First-principles data

Crystal; Space group; Case; Functional; Work function [eV]
clathrate-I Na₄Si₂₃ (111); -; Si termination above Na and 3 Si; DFT (r2SCAN); 3.46
Yb₂MnS₄ (110); Fd3̄m; YbS₂ termination above YbMnS₂; DFT (r2SCAN); 4.82
Ba₂Sc₂Bi₂S (103); I4/mmm; Bi termination above Ba₂Sc; r2SCAN+rVV10; 3.22
LaCoAsN; P4/nmm; (101) surface, ending in La over Co; DFT (r2SCAN); 2.12